Calculated properties

gallium(III) phosphide (F-43m, cubic), sheared along [1-10] on (111), cell otherwise free to relax / r2SCAN meta-GGA / lowest phonon frequency at 28% shear strain (small-supercell wavevectors, translational modes excluded, negative if imaginary): 2.26 THz
clean germanium (001) surface with a 2×1 reconstruction, reaction SiH2Cl2(g) → SiHCl2* + H* (dissociative adsorption; SiHCl2 goes to the B atom and H to the Ge atom) at the two atoms of one dimer (bare Ge and bare B), 2.56 nm² surface cell / r2SCAN+rVV10 (remark: this method missed its lab check on barriers; a higher saddle may lie on the way; one fragment hasn't reached its own site; the saddle covers only a later part of the step) / reaction barrier referenced to the starting point of the path: 0.35 eV / ΔETS with reactants at infinite separation as reference: -0.45 eV
amorphous SiO2 with 4.1×10¹⁴ OH/cm², reaction O-H* + O-Fe(C5H5)* → (O)2Fe* + CpH (later ligand exchange; following O-H* + FeCp2 → O-Fe(C5H5)* + CpH; the grafted Fe is bonded to one O and one OH of the surface), 1.45 nm² surface cell / ωB97M-V//r2SCAN+rVV10 (remark: not checked against measurements; its electronic state is in doubt; may be largely strain; one patch of a glass that a learned potential made; the path was followed in a higher electronic state) / reaction energy, final state = products on the surface before desorption: -0.32 eV
ordered ZnSe0.25S0.75 (P-43m, cubic), C dopant on a Se site, ordered phase of the alloy / HSE06 hybrid DFT (remark: a further charge may be stable) / minimum stable charge q_min: -2 e
glassy GeS2, one Ne atom, at one cell's bottleneck, in a ring of 9 Ge and 8 S atoms, centred 2.4 Å from the nearest atom of the undisturbed glass, closest contact Ne to S 2.84 Å / r2SCAN on r2SCAN+rVV10 geometries (remark: not checked against measurements; a learned potential made the glass; the top is approximate, as no saddle converged) / activation energy of permeability (peak of the lowest-barrier path across the glass, gas-phase reference): 0.34 eV
an extra C atom in amorphous W4N, in one cell, at the highest saddle of the easiest endless path, with nearby atoms W 2.01, W 2.07, W 2.24, W 2.24, W 2.54 Å away, without zero-point energy / PBEsol on rescaled r2SCAN geometries (remark: not checked against measurements; a cell of the glass isn't fully settled; the settled glass's own saddles weren't calculated, which makes the barrier unsure; for H in metallic glasses such barriers are mostly above the measured ones; a learned potential made the glass) / solution energy plus diffusion barrier per atom, from diamond: 0.97 eV / Ea,diff: 1.83 eV
thermal ALD of Cu on Cu(111) from Cu(P(CH3)3)(acac), then CH3CH2I, then H2, doses: 10 Pa for 2 s then 100 Pa for 10 s then 100 Pa for 10 s, with 5 s purges, acac: acetylacetonate / a mean-field microkinetic model on optB88-vdW//rev-vdW-DF2 (worse than guessing on published processes) (remark: this model missed its lab check; the model has no sink for the precursor's carbon, so any that stays limits growth; unlimited, CVD-like growth from an endless supply of gas) / net areal density of Cu atoms added per cycle at 100 °C: 58000 atoms/nm² / net areal density of Cu atoms added per cycle at 200 °C: 3500 atoms/nm² / net areal density of Cu atoms added per cycle at 300 °C: 3600 atoms/nm²
aqueous cleavage of the Si-Si bond of SiH(OH)-Si on an edge of a ten-atom cage cut from silicon and capped with H, as on a (100) face (a cluster model of silicon) by acid hydrolysis with H3O⁺, extra explicit H2O: 3, etchant: 1 mol/L, pathway: direct, no adduct / ωB97M-V/SMD//B3LYP-D4 (remark: this method missed its lab check; probably too high, as the hydronium must stay beside the bond) / gas-phase electronic contribution to ΔG‡ at 25 °C: 203.8 kJ/mol / implicit solvation contribution to the free energy barrier at 25 °C: -144.7 kJ/mol / contribution of the zero-point energy change to the free energy of activation at 25 °C: 11.9 kJ/mol / thermal enthalpy term ΔH‡_therm of the Gibbs energy of activation at 25 °C: -7.0 kJ/mol / entropic barrier −TΔS‡ at 25 °C: 68.4 kJ/mol
hydrogen transfer from adsorbed CH3CHCHC to the Si-terminated (10-11) surface of hexagonal MoSi2 to form adsorbed CH2CHCHC / r2SCAN+rVV10//rev-vdW-DF2 (remark: the same calculation in rev-vdW-DF2 missed its lab check) / energy barrier for the surface reaction from the adsorbed initial state: 1.49 eV
aqueous [Cr(C2H8NO)(OH)(H2O)4]³⁺ ion, octahedral, quartet, ligand bound by 1 alcohol OH, protonated at amine N and coordinated alcohol O; ligand, in any protonation state: ethanolamine / ωB97M-V/SMD//B3LYP-D4 with no outer waters / IAO partial charge of Cr: 1.58 e / intrinsic atomic orbital charge on the ethanolamine ligand: 1.11 e / mean IAO charge of the aqua ligands: 0.20 e / hydroxide ligand IAO charge: -0.47 e / maximum hydrogen IAO charge: 0.450 e / Cr spin population: 2.91
ruthenium monosilicide (Pm-3m, cubic), Nb dopant on a Si site / r2SCAN meta-GGA / net Bader charge of niobium: 1.40 e / magnetic moment on the Nb atom: 0 μB / defect relaxation volume: 7.8 Å³ / d_min(Nb-Ru): 2.59 angstrom / d_min(Nb-Si): 2.93 angstrom
a bilayer of MoSSe (Se-Mo-S from the bottom) on MoSSe (S-Mo-Se from the bottom) sliding from AbA BcB to AbA CaC stacking, under a vertical pressure of 1 GPa, sites lettered from the bottom, anions in capitals / DFT-LDA (remark: not checked against measurements) / lattice constant (fixed at the monolayer value): 3.182 angstrom / change in the electrostatic potential step (top vacuum minus bottom vacuum): 128.4 mV / switchable out-of-plane polarization P_2D (half the absolute change in dipole per area): 0.569 pC/m / energy barrier to lateral sliding of the layers: 24.96 meV per unit cell / lateral sliding barrier divided by the in-plane cell area: 2.847 meV/Å² / peak shear stress between the layers: 789 MPa